Relaxed structures from a DFT study of Se on Si's site at the 90° Shockley partial in Si (Fd-3m)

They can include metastable forms and reference structures, such as a clean host or a free molecule. Learned potentials proposed many of the starting structures, and made any amorphous part.

The defect in the dipole's cell (SeSi575), relaxed in r2SCAN:
576
Lattice="18.8602 -18.9094 0.0129 21.0645 18.9094 -0.0214 0 0 15.3992" pbc="T T T"
Si 19.64 -16.151 0.018
Si 21.829 -15.349 0.019
Si 15.07 -12.997 0.015
Si 21.737 -12.992 0.014
Si 17.291 -12.205 0.017
Si 23.922 -12.164 0.013
Si 10.552 -9.859 0.016
Si 17.258 -9.841 0.013
Si 23.894 -9.822 0.011
Si 19.483 -9.057 0.011
Si 19.513 -6.699 0.011
Si 26.119 -6.702 0.009
Si 8.26 -5.881 0.01
Si 15.07 -5.896 0.005
Si 21.738 -5.91 0.011
Si 28.331 -5.936 0.043
Si 21.848 -3.556 0.005
Si 15.171 -3.531 0.004
Si 3.676 -2.758 0.019
Si 17.444 -2.758 0.004
Si 24.085 -2.752 -0.001
Si 17.746 -0.41 0.012
Si 1.08 0.396 0.029
Si 20.271 2.744 0.005
Si 34.014 2.708 0.013
Si 7.342 2.79 0.002
Si 13.75 2.893 0.017
Si 29.339 3.442 0.047
Si 22.52 3.542 0.003
Si 36.224 3.548 0.004
Si 15.961 3.601 0.007
Si 29.369 5.838 0.021
Si 16.021 5.937 0.01
Si 22.625 5.901 0.003
Si 18.232 6.707 0.003
Si 24.867 6.68 0.006
Si 31.613 6.65 -0.001
Si 24.896 9.047 0.003
Si 11.645 9.058 -0.002
Si 18.251 9.053 0.006
Si 13.851 9.817 0.029
Si 20.458 9.847 -0.001
Si 27.13 9.831 0.014
Si 20.421 12.203 -0.003
Si 27.104 12.206 0.001
Si 16.021 12.938 -0.009
Si 22.63 12.995 -0.005
Si 22.532 15.353 -0.008
Si 18.092 16.133 -0.015
Si 28.399 -3.595 0.068
Si 3.346 -0.398 0.08
Si 7.631 0.427 0.072
Si 13.831 12.15 0.07
Si 30.599 -2.846 0.18
Si 13.355 0.611 0.262
Si 31.135 -0.601 0.666
Si 11.14 0.616 1.254
Si 33.339 -0.604 1.663
Si 11.721 -3.424 1.806
Si 10.583 2.867 1.76
Si 16.323 -16.147 1.941
Si 18.524 -15.346 1.944
Si 18.421 -12.991 1.939
Si 25.024 -12.961 1.924
Si 13.898 -12.252 1.938
Si 20.629 -12.201 1.937
Si 13.893 -9.86 1.93
Si 20.593 -9.846 1.934
Si 27.185 -9.822 1.911
Si 16.132 -9.063 1.939
Si 29.403 -9.1 1.931
Si 9.432 -9.039 1.943
Si 22.801 -9.046 1.936
Si 29.399 -6.781 1.947
Si 16.166 -6.687 1.941
Si 22.826 -6.698 1.933
Si 9.436 -6.635 1.93
Si 18.412 -5.909 1.937
Si 25.039 -5.911 1.931
Si 11.687 -5.823 1.869
Si 25.132 -3.56 1.927
Si 4.831 -3.534 1.949
Si 18.521 -3.545 1.938
Si 33.745 -2.895 1.931
Si 20.771 -2.754 1.928
Si 14.06 -2.702 1.908
Si 21.053 -0.403 1.911
Si 27.611 -0.42 1.883
Si 23.322 0.389 1.861
Si 37.706 0.402 1.913
Si 23.63 2.738 1.916
Si 4.076 2.759 1.934
Si 16.976 2.752 1.937
Si 32.734 3.391 1.93
Si 19.203 3.542 1.933
Si 25.92 3.494 1.914
Si 6.227 3.606 1.905
Si 12.717 3.727 1.923
Si 32.723 5.806 1.921
Si 19.304 5.897 1.929
Si 25.993 5.87 1.919
Si 12.738 6.035 1.933
Si 14.954 6.734 1.936
Si 21.528 6.695 1.928
Si 8.342 6.765 1.863
Si 28.269 9.031 1.937
Si 14.956 9.062 1.95
Si 21.558 9.055 1.927
Si 17.155 9.845 1.931
Si 23.782 9.847 1.926
Si 17.117 12.188 1.93
Si 23.755 12.211 1.923
Si 19.308 12.987 1.923
Si 25.979 13.009 1.926
Si 19.202 15.338 1.912
Si 21.389 16.142 1.914
Si 21.078 18.501 1.925
Si 31.59 -6.012 2.026
Si 27.34 -2.774 1.962
Si 7.056 -2.706 1.956
Si 14.536 -0.374 2.009
Si 4.478 0.413 2.001
Si 16.755 0.397 1.961
Si 30.387 2.654 2.032
Si 28.253 6.633 1.959
Si 31.574 -3.688 2.106
Si 6.792 -0.34 2.107
Si 29.805 0.35 2.323
Si 11.238 -0.342 3.463
Si 34.251 0.34 3.678
Si 9.471 3.682 3.695
Si 26.085 -9.07 3.841
Si 12.777 -9.029 3.846
Si 12.793 -6.63 3.824
Si 24.067 -2.759 3.848
Si 10.661 -2.648 3.754
Si 24.297 -0.406 3.824
Si 36.563 -0.417 3.784
Si 1.1 0.403 3.846
Si 26.511 0.378 3.777
Si 33.986 2.707 3.828
Si 13.692 2.781 3.829
Si 22.534 3.537 3.844
Si 36.21 3.533 3.836
Si 22.636 5.901 3.847
Si 9.451 6.007 3.765
Si 24.881 6.686 3.842
Si 24.914 9.062 3.845
Si 20.412 12.193 3.849
Si 27.147 12.254 3.847
Si 22.619 12.985 3.846
Si 22.512 15.341 3.841
Si 18.104 16.145 3.839
Si 19.646 -16.148 3.869
Si 21.832 -15.344 3.87
Si 15.064 -13.01 3.858
Si 21.733 -12.994 3.863
Si 17.288 -12.215 3.861
Si 23.925 -12.197 3.858
Si 10.549 -9.867 3.863
Si 17.26 -9.851 3.859
Si 23.887 -9.854 3.856
Si 19.484 -9.063 3.858
Si 19.517 -6.704 3.857
Si 26.086 -6.743 3.852
Si 28.298 -6.036 3.858
Si 15.054 -5.871 3.864
Si 21.74 -5.908 3.856
Si 8.323 -5.802 3.864
Si 28.324 -3.729 3.851
Si 21.845 -3.555 3.85
Si 34.814 -3.612 3.882
Si 15.13 -3.495 3.869
Si 8.311 -3.387 3.854
Si 3.649 -2.767 3.864
Si 17.424 -2.746 3.865
Si 3.333 -0.407 3.87
Si 17.732 -0.398 3.921
Si 13.436 0.424 3.901
Si 20.003 0.391 3.872
Si 20.283 2.743 3.854
Si 26.993 2.704 3.875
Si 7.297 2.892 3.857
Si 15.91 3.549 3.858
Si 29.36 5.828 3.915
Si 15.998 5.901 3.86
Si 31.61 6.639 3.854
Si 18.214 6.684 3.853
Si 11.644 6.77 3.854
Si 18.24 9.035 3.852
Si 11.639 9.09 3.862
Si 13.856 9.814 3.88
Si 20.447 9.836 3.852
Si 27.153 9.862 3.855
Si 13.84 12.137 3.914
Si 16.017 12.955 3.864
Si 30.455 -2.865 4.029
Si 29.325 3.43 3.979
Si 7.705 0.601 4.123
Si 29.905 -0.611 4.528
Si 9.91 0.607 5.124
Si 27.695 -0.606 5.523
Si 10.448 2.851 5.628
Si 11.713 -3.433 5.739
Si 27.282 -2.886 5.741
Si 33.412 -0.428 5.712
Si 37.693 0.394 5.705
Si 8.356 6.747 5.715
Si 21.099 18.509 5.743
Si 16.298 -16.155 5.786
Si 18.507 -15.358 5.792
Si 18.411 -13 5.79
Si 25.023 -12.946 5.796
Si 13.94 -12.206 5.783
Si 20.62 -12.211 5.788
Si 20.583 -9.856 5.786
Si 13.914 -9.83 5.771
Si 27.191 -9.829 5.76
Si 22.79 -9.063 5.78
Si 29.396 -9.066 5.794
Si 9.431 -9.044 5.789
Si 16.149 -9.05 5.782
Si 16.179 -6.683 5.778
Si 22.809 -6.719 5.782
Si 29.393 -6.744 5.8
Si 9.435 -6.644 5.785
Si 31.596 -6 5.845
Si 18.423 -5.909 5.781
Si 25.017 -5.943 5.774
Si 11.682 -5.83 5.763
Si 4.816 -3.551 5.78
Si 18.531 -3.55 5.779
Si 25.08 -3.609 5.779
Si 20.778 -2.755 5.776
Si 33.698 -2.791 5.783
Si 7.026 -2.709 5.77
Si 14.021 -2.696 5.818
Si 21.071 -0.408 5.791
Si 4.318 0.407 5.821
Si 16.597 0.404 5.845
Si 23.307 0.401 5.775
Si 16.964 2.746 5.785
Si 4.08 2.771 5.783
Si 23.611 2.751 5.78
Si 19.2 3.534 5.777
Si 25.879 3.535 5.776
Si 32.858 3.511 5.785
Si 6.237 3.628 5.8
Si 12.663 3.582 5.756
Si 12.705 5.928 5.765
Si 19.302 5.894 5.777
Si 25.977 5.897 5.778
Si 32.785 5.885 5.775
Si 14.919 6.691 5.785
Si 21.53 6.685 5.773
Si 28.233 6.668 5.81
Si 14.938 9.031 5.8
Si 21.558 9.046 5.773
Si 28.261 9.053 5.787
Si 17.145 9.814 5.778
Si 23.783 9.834 5.772
Si 17.119 12.156 5.774
Si 23.75 12.199 5.768
Si 19.304 12.986 5.772
Si 25.971 12.994 5.77
Si 19.206 15.343 5.769
Si 21.396 16.145 5.769
Si 31.574 -3.677 5.896
Si 6.527 -0.374 5.883
Si 14.273 -0.335 5.946
Si 30.635 2.686 5.887
Si 31.228 0.378 6.169
Si 9.816 -0.373 7.31
Si 26.769 0.348 7.532
Si 10.41 -2.681 7.596
Si 24.46 -0.416 7.642
Si 34.513 0.373 7.601
Si 9.467 3.675 7.588
Si 9.442 5.998 7.642
Si 19.64 -16.151 7.718
Si 21.829 -15.349 7.719
Si 15.07 -12.996 7.714
Si 21.737 -12.993 7.713
Si 17.291 -12.205 7.716
Si 23.922 -12.163 7.712
Si 10.553 -9.858 7.716
Si 17.258 -9.841 7.712
Si 23.894 -9.822 7.707
Si 19.483 -9.058 7.712
Si 12.787 -9.048 7.698
Si 26.101 -9.039 7.684
Si 12.816 -6.664 7.675
Si 19.513 -6.7 7.712
Si 26.118 -6.7 7.697
Si 8.26 -5.881 7.71
Si 15.071 -5.896 7.705
Si 21.737 -5.911 7.706
Si 28.328 -5.928 7.714
Si 21.841 -3.556 7.706
Si 28.391 -3.587 7.673
Si 34.79 -3.633 7.689
Si 8.186 -3.509 7.698
Si 15.172 -3.531 7.705
Si 3.677 -2.758 7.72
Si 17.444 -2.759 7.705
Si 24.074 -2.749 7.696
Si 17.746 -0.411 7.713
Si 36.721 -0.411 7.663
Si 1.08 0.396 7.729
Si 19.985 0.394 7.694
Si 20.272 2.743 7.707
Si 27.04 2.712 7.661
Si 34.015 2.709 7.713
Si 7.342 2.79 7.701
Si 13.75 2.893 7.717
Si 29.341 3.446 7.745
Si 22.521 3.542 7.706
Si 36.224 3.549 7.704
Si 15.961 3.601 7.707
Si 29.371 5.84 7.722
Si 16.021 5.937 7.71
Si 22.625 5.901 7.703
Si 11.646 6.742 7.685
Si 18.232 6.706 7.703
Si 24.868 6.68 7.706
Si 31.614 6.653 7.699
Si 24.897 9.046 7.703
Si 11.641 9.066 7.691
Si 18.251 9.053 7.705
Si 13.849 9.82 7.726
Si 20.458 9.847 7.699
Si 27.131 9.831 7.714
Si 20.421 12.203 7.696
Si 27.104 12.206 7.701
Si 16.019 12.941 7.69
Si 22.63 12.994 7.695
Si 22.533 15.353 7.693
Si 18.091 16.133 7.693
Si 30.59 -2.841 7.848
Si 3.347 -0.398 7.78
Si 7.631 0.427 7.771
Si 13.828 12.153 7.753
Si 13.355 0.61 7.963
Si 31.128 -0.597 8.355
Si 11.14 0.616 8.954
Si 27.251 -2.685 9.442
Si 33.33 -0.599 9.36
Si 11.722 -3.424 9.505
Si 10.582 2.867 9.459
Si 16.323 -16.146 9.641
Si 18.524 -15.346 9.644
Si 18.421 -12.991 9.638
Si 25.024 -12.959 9.623
Si 13.899 -12.25 9.637
Si 20.628 -12.202 9.637
Si 13.894 -9.859 9.63
Si 20.592 -9.847 9.634
Si 27.183 -9.818 9.605
Si 16.132 -9.063 9.639
Si 29.398 -9.092 9.632
Si 9.434 -9.037 9.643
Si 22.8 -9.049 9.633
Si 29.405 -6.765 9.616
Si 16.166 -6.688 9.641
Si 22.822 -6.701 9.631
Si 9.437 -6.634 9.63
Si 18.411 -5.91 9.637
Si 25.036 -5.915 9.622
Si 11.688 -5.822 9.569
Si 25.105 -3.567 9.629
Si 4.832 -3.534 9.648
Si 18.52 -3.548 9.64
Si 33.723 -2.891 9.636
Si 20.769 -2.756 9.629
Si 14.06 -2.702 9.608
Si 21.054 -0.405 9.612
Si 27.604 -0.376 9.586
Si 23.319 0.393 9.556
Si 37.707 0.403 9.613
Si 23.635 2.739 9.618
Si 4.076 2.76 9.633
Si 16.976 2.752 9.637
Si 32.737 3.397 9.629
Si 19.204 3.542 9.633
Si 25.924 3.496 9.612
Si 6.228 3.607 9.605
Si 12.717 3.729 9.622
Si 32.725 5.81 9.621
Si 19.305 5.897 9.629
Si 25.997 5.872 9.62
Si 12.738 6.037 9.631
Si 14.954 6.735 9.635
Si 21.528 6.695 9.628
Si 8.342 6.767 9.563
Si 28.27 9.034 9.637
Si 14.956 9.063 9.646
Si 21.559 9.055 9.626
Si 17.155 9.845 9.63
Si 23.783 9.846 9.626
Si 17.117 12.188 9.627
Si 23.755 12.211 9.623
Si 19.308 12.987 9.623
Si 25.979 13.009 9.626
Si 19.204 15.338 9.615
Si 21.391 16.142 9.616
Si 21.079 18.502 9.625
Si 31.598 -6.02 9.719
Si 7.057 -2.706 9.656
Si 14.536 -0.375 9.709
Si 4.479 0.413 9.7
Si 16.755 0.398 9.661
Si 30.392 2.663 9.732
Si 28.255 6.637 9.659
Si 31.544 -3.7 9.775
Si 6.792 -0.339 9.806
Si 29.806 0.361 10.016
Si 11.239 -0.342 11.162
Si 34.249 0.341 11.375
Si 9.471 3.683 11.395
Si 26.094 -9.07 11.54
Si 12.778 -9.028 11.546
Si 12.794 -6.63 11.524
Si 24.061 -2.754 11.548
Si 10.661 -2.648 11.453
Si 24.286 -0.404 11.52
Si 36.561 -0.416 11.482
Si 1.102 0.405 11.545
Si 26.493 0.393 11.477
Si 33.986 2.708 11.527
Si 13.692 2.782 11.528
Si 22.535 3.538 11.543
Si 36.21 3.533 11.535
Si 22.637 5.901 11.547
Si 9.451 6.008 11.465
Si 24.883 6.685 11.543
Si 24.914 9.061 11.545
Si 20.413 12.192 11.548
Si 27.148 12.254 11.546
Si 22.62 12.985 11.546
Si 22.515 15.341 11.54
Si 18.098 16.146 11.537
Si 19.648 -16.146 11.569
Si 21.834 -15.342 11.57
Si 15.063 -13.011 11.557
Si 21.735 -12.991 11.562
Si 17.287 -12.216 11.561
Si 23.928 -12.194 11.558
Si 10.551 -9.865 11.563
Si 17.259 -9.852 11.559
Si 23.887 -9.849 11.556
Si 19.483 -9.066 11.558
Si 19.515 -6.708 11.556
Si 26.063 -6.736 11.553
Si 28.312 -6.177 11.577
Si 15.054 -5.871 11.564
Si 21.738 -5.912 11.555
Si 8.324 -5.801 11.563
Se 28.289 -3.732 11.562
Si 21.844 -3.561 11.551
Si 34.804 -3.613 11.578
Si 15.13 -3.495 11.569
Si 8.311 -3.387 11.554
Si 3.652 -2.767 11.564
Si 17.423 -2.746 11.566
Si 3.334 -0.406 11.57
Si 17.732 -0.398 11.621
Si 13.436 0.424 11.601
Si 20.002 0.391 11.571
Si 20.284 2.743 11.554
Si 26.999 2.711 11.575
Si 7.297 2.892 11.556
Si 15.91 3.55 11.557
Si 29.364 5.834 11.614
Si 15.998 5.902 11.559
Si 31.612 6.643 11.554
Si 18.214 6.684 11.552
Si 11.644 6.772 11.552
Si 18.24 9.035 11.551
Si 11.639 9.094 11.56
Si 13.858 9.811 11.579
Si 20.448 9.836 11.551
Si 27.153 9.863 11.554
Si 13.844 12.133 11.611
Si 16.02 12.954 11.562
Si 30.531 -2.824 11.741
Si 29.327 3.436 11.677
Si 7.705 0.602 11.823
Si 29.891 -0.59 12.221
Si 9.91 0.607 12.823
Si 27.692 -0.576 13.213
Si 10.449 2.851 13.327
Si 11.712 -3.433 13.438
Si 33.411 -0.429 13.409
Si 37.693 0.395 13.403
Si 8.357 6.746 13.415
Si 21.099 18.509 13.441
Si 16.299 -16.155 13.486
Si 18.507 -15.358 13.492
Si 18.412 -12.999 13.489
Si 25.023 -12.946 13.497
Si 13.939 -12.208 13.483
Si 20.621 -12.21 13.488
Si 20.584 -9.856 13.486
Si 13.913 -9.832 13.47
Si 27.19 -9.829 13.465
Si 16.147 -9.051 13.481
Si 22.792 -9.064 13.482
Si 29.397 -9.075 13.497
Si 9.432 -9.043 13.489
Si 16.178 -6.685 13.477
Si 22.806 -6.719 13.482
Si 29.411 -6.749 13.541
Si 9.436 -6.643 13.485
Si 18.421 -5.911 13.48
Si 25.018 -5.948 13.485
Si 11.682 -5.83 13.463
Si 4.817 -3.551 13.48
Si 18.532 -3.554 13.479
Si 25.073 -3.616 13.468
Si 20.78 -2.757 13.477
Si 33.684 -2.793 13.475
Si 7.027 -2.709 13.47
Si 14.02 -2.696 13.517
Si 21.07 -0.409 13.488
Si 4.318 0.407 13.521
Si 16.597 0.404 13.544
Si 23.304 0.403 13.472
Si 16.964 2.746 13.484
Si 4.08 2.772 13.482
Si 23.613 2.751 13.477
Si 19.2 3.535 13.475
Si 25.882 3.535 13.478
Si 32.856 3.508 13.485
Si 6.237 3.629 13.5
Si 12.663 3.582 13.454
Si 12.706 5.928 13.463
Si 19.302 5.895 13.476
Si 25.981 5.898 13.479
Si 32.782 5.883 13.474
Si 14.92 6.691 13.485
Si 21.53 6.686 13.472
Si 28.235 6.671 13.509
Si 14.939 9.031 13.501
Si 21.559 9.047 13.473
Si 28.262 9.054 13.486
Si 17.146 9.813 13.477
Si 23.783 9.834 13.471
Si 17.12 12.155 13.474
Si 23.751 12.199 13.468
Si 19.304 12.986 13.471
Si 25.972 12.994 13.47
Si 19.208 15.343 13.464
Si 21.397 16.146 13.465
Si 31.613 -6.015 13.551
Si 31.558 -3.698 13.627
Si 27.248 -2.824 13.609
Si 6.527 -0.374 13.583
Si 14.273 -0.335 13.646
Si 30.63 2.681 13.585
Si 31.229 0.369 13.875
Si 9.816 -0.372 15.009
Si 26.767 0.342 15.241
Si 10.41 -2.681 15.296
Si 24.455 -0.418 15.335
Si 34.513 0.372 15.3
Si 9.467 3.674 15.287
Si 9.443 5.997 15.342
Si 12.786 -9.049 15.397
Si 26.102 -9.042 15.39
Si 12.815 -6.665 15.374
Si 34.793 -3.637 15.382
Si 8.185 -3.509 15.398
Si 36.721 -0.411 15.361
Si 19.984 0.394 15.392
Si 27.036 2.707 15.364
Si 11.648 6.736 15.384
